Simulation summary

1. KSnF$_3$ (potassium tin fluoride) (R$\bar{3}$), (10$\bar{1}$1) surface plane, 5.3 Å film: PBEsol electron affinity (EA) 1.52 eV
2. intermetallic Pt$_8$Al (I4/mmm), (100) surface plane, 8.3 Å film: SG4 work function φ 5.12 eV
3. intermetallic Mn$_2$Fe$_2$Co (Fmmm): r2SCAN (remark: doubtful: it relaxed to a cell whose proportions differ from the given one's by over 8%) bulk modulus K 140 GPa
4. intermetallic CaPt$_4$Au$_8$ (C2/m), Ag substituting for Au (next to 6 Au and 4 Pt), 1 in 16: r2SCAN DOS near E$_F$ (about ±0.4 eV) 0.431 states/eV per atom
5. intermetallic Mo$_9$Pt$_2$Ag (P2/m), W substituting for Mo (site 2 of 4), 1 in 18: PBEsol DOS near E$_F$ (about ±0.4 eV) 0.780 states/eV per atom
6. Zn$_2$SiO$_4$ (I$\bar{4}$2m): BEEF-vdW lowest zone-center optical phonon frequency (negative if imaginary) 139.9 cm⁻¹
7. intermetallic Fe$_2$Co$_3$, (0001)-cut slab, about 8 Å thick ({111} on the underlying cubic axes), with Ni for the outermost Co: PBEsol net magnetization 1.89 μB/atom
8. Ca2CoWO6 (Fm-3m): HSE03 (remark: doubtful: the run may have ended in a false, metastable or unconverged electronic or spin state) largest atomic spin magnetic moment 1.046 Bohr magnetons
9. Nb4MoCN4 (P3m1), neutral N-on-C antisite, 40-atom cell: r2SCAN DOS near E$_F$ (about ±0.4 eV) 0.137 states/eV per atom
10. intermetallic Ti$_5$CuAl$_4$ (P4/mmm): PET-OMat-S (machine-learned potential) enthalpy of formation -0.35 eV/atom
11. intermetallic Mg$_3$Zn$_2$Sn (P4/mmm), (110) surface plane, 11.7 Å film: BEEF-vdW (remark: doubtful: it includes the strain energy of another functional's geometry) surface energy per unit area 0.58 J m⁻²
12. intermetallic Sc$_3$Pd$_7$ (C2/m), (100) surface plane, 7.0 Å film: HSE12s work function φ 3.63 eV
13. Sr$_6$ZrO$_8$ (strontium zirconium oxide) (Fm$\bar{3}$m), P substituting for O (6-fold site), 12.5% P: r2SCAN a 10.51 angstrom, avg. dopant–NN distance (6 neighbors) 2.763 angstrom, atomic volume change ΔΩ/Ω$_0$ 10.71 %
14. intermetallic La$_2$Ni$_2$Sn (P4/mbm): PBEsol enthalpy of formation -0.54 eV/atom
15. Ga$_2$BN$_2$P (Imm2), (100) surface plane, 6.4 Å film: HSE06 surface energy per unit area 1.14 J m⁻²
16. SrRuGe$_3$ (strontium ruthenium germanide) (I4mm): WC (remark: doubtful: it includes the strain energy of another functional's geometry) enthalpy of formation -0.45 eV/atom
17. NaCl-type USb, (001) surface plane, 18.3 Å film: PET-OMat-S (machine-learned potential) surface energy per unit area 0.62 J m⁻²
18. intermetallic Ni$_2$AuIn (I$\bar{4}$m2), (100) surface plane, 3.8 Å film: LDA work function φ 4.53 eV
19. In$_3$GaO$_6$ (indium gallium oxide) (R$\bar{3}$), Ge substituting for Ga (site 2 of 2), 1 in 4: r²SCAN+D3(BJ)-ATM (remark: doubtful) substitution energy 1.46 eV
20. EuSe$_2$ (europium selenide) (Immm): PET-OMat-S (machine-learned potential) enthalpy of formation -1.31 eV/atom
21. ZnHg4SeTe4 (P1): PET-OMat-S+D3(BJ) (machine-learned potential) isotropic shear modulus μ (Hill approximation) 14.56 GPa, aggregate Young's modulus Y (VRH) 39.14 GPa, highest phonon frequency at q = 0 for the cell used in the calculation 200.9 cm⁻¹, mixing enthalpy with respect to I$\bar{4}$ Zn$_5$SeTe$_4$ and I$\bar{4}$ Hg$_5$SeTe$_4$ 2.453 meV/atom, Voigt-Reuss-Hill Poisson ratio ν$_{VRH}$ 0.344, polycrystalline longitudinal elastic wave velocity v$_l$ 2.867 km/s
22. PbCdSTe (R3m), (11-20) surface, 4.2 Å film: PBEsol E$_{vac}$ − E$_{VBM}$ 5.11 eV
23. intermetallic YZnSn$_2$, (100)-cut slab, about 9 Å thick, with Si for the outermost Sn: HISS DOS near E$_F$ (about ±0.2 eV) 0.308 states/eV per atom
24. Ta$_3$NiS$_6$ (tantalum nickel sulfide) (P6$_3$22): HSE06 DOS near E$_F$ (about ±0.4 eV) 0.244 states/eV per atom, spin polarisation of the electronic states near the Fermi level 22.07 %, largest atomic spin magnetic moment 1.449 Bohr magnetons